Simulation summary

| Compound | Space group | Case | Method | Remark | Result |
|---|---|---|---|---|---|
| BiCuOTe | P4/nmm | electrons | r²SCAN + SOC | The undoped crystal's own electrons and holes change the coefficient by 10 μV/K or more up to 10²⁰ per cm³ at 300 K, up to 10²⁰ at 600 K and up to 10²¹ at 900 K, and the second set's often at heavier doping and lower temperature too. Those values, of which some even have their sign reversed, hang on the overlap, and on giving electrons and holes the same relaxation time. r2SCAN can close a real gap. HSE06 gives these bands a gap of 0.20 eV | Seebeck coefficient at 900 K and a carrier concentration of 1e+18 cm⁻³ -21 uV/K; Seebeck coefficient at 900 K and a carrier concentration of 1e+19 cm⁻³ -24 uV/K; Seebeck coefficient at 900 K and a carrier concentration of 1e+20 cm⁻³ -48 uV/K; Seebeck coefficient at 900 K and a carrier concentration of 1e+21 cm⁻³ -94 uV/K |
| orthorhombic AgCd2GaS4 | Pmn21 | - | r2SCAN | - | Fröhlich effective mass for holes 1.1 m₀; electron effective mass in the Fröhlich model 0.17 m₀ |